{"compound": "Al2RuPd", "space_group": "Fm-3m", "method": "optB88-vdW", "remark": "without LO-TO splitting", "top optical phonon [cm-1]": 306}
{"compound": "Hf2VC2", "space_group": "R-3m", "method": "hybrid DFT (HSE06)", "remark": "without LO-TO splitting", "top optical phonon [cm-1]": 659}
{"compound": "SnPtS2Se2", "space_group": "P3m1", "method": "rVV10", "remark": "without LO-TO splitting", "top optical phonon [cm-1]": 310}
{"compound": "ZrCu2Hg", "space_group": "Fm-3m", "method": "PET-MAD-S 1.6 (machine-learned potential)", "remark": "without LO-TO splitting", "top optical phonon [cm-1]": 198}
{"compound": "Si4C3Ge", "space_group": "Pmm2", "system": "+2% biaxial strain in the (001) plane", "method": "DFT (r2SCAN)", "remark": "without LO-TO splitting", "top optical phonon [cm-1]": 775}
{"compound": "BaCa3Zn4Ge4", "space_group": "C2/m", "system": "-1.6% uniaxial strain along [001]", "method": "DFT (r2SCAN)", "remark": "without LO-TO splitting", "top optical phonon [cm-1]": 244}
{"compound": "CsRbOsO2F4", "space_group": "Cm", "system": "+1.5% biaxial strain in the (001) plane", "method": "DFT-PBEsol", "remark": "without LO-TO splitting", "top optical phonon [cm-1]": 929}
{"compound": "Sb3Se2", "space_group": "R-3m", "system": "-3.6% biaxial strain in the (0001) plane", "method": "DFT (LDA)", "remark": "without LO-TO splitting", "top optical phonon [cm-1]": 190}
{"compound": "Al8In", "space_group": "I4/mmm", "method": "DFT-PBEsol", "remark": "without LO-TO splitting", "top optical phonon [cm-1]": 285}
{"compound": "Mg2Cd4TeSSe4", "space_group": "C2/m", "system": "-1.5% biaxial strain in the (001) plane", "method": "DFT-PBEsol", "remark": "without LO-TO splitting", "top optical phonon [cm-1]": 246}
{"compound": "BeCd3SeTe3", "space_group": "P3m1", "method": "DFT (r2SCAN)", "remark": "without LO-TO splitting", "top optical phonon [cm-1]": 452}
{"compound": "LaRhAs", "space_group": "I4_1md", "system": "-2.25% biaxial strain in the (001) plane", "method": "DFT (r2SCAN)", "remark": "without LO-TO splitting", "top optical phonon [cm-1]": 239}
{"compound": "GaAl2NP2", "space_group": "P3m1", "system": "+0.5% biaxial strain in the (0001) plane", "method": "DFT-PBEsol", "remark": "without LO-TO splitting", "top optical phonon [cm-1]": 572}
{"compound": "Ga5SbAs4", "space_group": "I-4m2", "method": "DFT (r2SCAN)", "remark": "without LO-TO splitting", "top optical phonon [cm-1]": 272}
{"compound": "Zn5AgSi", "space_group": "P4/mmm", "method": "hybrid DFT (HSE06)", "remark": "without LO-TO splitting", "top optical phonon [cm-1]": 274}
{"compound": "InBiTa2O8", "space_group": "P-1", "system": "+1.6% biaxial strain in the (001) plane, other dimensions held", "method": "MACE-MPA-0 (machine-learned potential)", "remark": "without LO-TO splitting", "top optical phonon [cm-1]": 824}
{"compound": "BeHgCdSe3", "space_group": "Imm2", "method": "SevenNet-0 (machine-learned potential)", "remark": "without LO-TO splitting", "top optical phonon [cm-1]": 485}
{"compound": "YTiN2", "space_group": "R-3m", "system": "on the lattice of YHfN2", "method": "hybrid DFT (HSE06)", "remark": "without LO-TO splitting", "top optical phonon [cm-1]": 521}
{"compound": "CsBC", "space_group": "P-6m2", "method": "DFT (r2SCAN)", "remark": "without LO-TO splitting", "top optical phonon [cm-1]": 748}
{"compound": "BaMn2Bi2", "space_group": "P-3m1", "method": "DFT (r2SCAN)", "remark": "not the ground state; without LO-TO splitting", "top optical phonon [cm-1]": 164}
{"compound": "Ba4SrAu2S7O", "space_group": "Cm", "system": "+1.5% biaxial strain in the (100) plane", "method": "DFT-PBEsol", "remark": "without LO-TO splitting", "top optical phonon [cm-1]": 479}
{"compound": "InGa3P2As2", "space_group": "P3m1", "system": "at 4 GPa", "method": "DFT (r2SCAN)", "remark": "without LO-TO splitting", "top optical phonon [cm-1]": 393}
{"compound": "Co2NiAl3", "space_group": "C2/m", "method": "PET-OMat-S (machine-learned potential)", "remark": "without LO-TO splitting", "top optical phonon [cm-1]": 396}
{"compound": "YCoAl2", "space_group": "Cmcm", "system": "+1.5% uniaxial strain along [100], other dimensions held", "method": "DFT-PBEsol", "remark": "without LO-TO splitting", "top optical phonon [cm-1]": 343}
{"compound": "calcium triphosphide", "space_group": "C2/m", "system": "on the lattice of BaP3", "method": "DFT (r2SCAN)", "remark": "without LO-TO splitting", "top optical phonon [cm-1]": 416}
{"compound": "gray arsenic", "system": "-3% uniaxial strain along [11-20], other dimensions held", "method": "r2SCAN+D3(BJ)", "remark": "without LO-TO splitting", "top optical phonon [cm-1]": 259, "experiment": "unstrained As (R-3m): highest zone-centre phonon = 257 cm⁻¹ (A1g mode, crystalline arsenic, Raman)"}
{"compound": "In2Al3As5", "space_group": "R3m", "method": "DFT (r2SCAN)", "remark": "without LO-TO splitting", "top optical phonon [cm-1]": 380}
{"compound": "Rb3YCl6", "space_group": "R-3", "system": "on the lattice of Rb3LaCl6", "method": "DFT-PBEsol", "remark": "without LO-TO splitting", "top optical phonon [cm-1]": 250}
{"compound": "SrYInSnO6", "space_group": "R3", "method": "DFT (r2SCAN)", "remark": "without LO-TO splitting", "top optical phonon [cm-1]": 640}
{"compound": "Ca2MgCrO6", "space_group": "I4/m", "method": "PET-MAD-S 1.6 (machine-learned potential)", "remark": "without LO-TO splitting", "top optical phonon [cm-1]": 780}
{"compound": "Ba2ScO3", "space_group": "Immm", "method": "HISS", "remark": "without LO-TO splitting", "top optical phonon [cm-1]": 477}
{"compound": "silver tetraiodocadmate", "space_group": "P-42m", "method": "PET-MAD-S 1.6 (machine-learned potential)", "remark": "without LO-TO splitting", "top optical phonon [cm-1]": 144}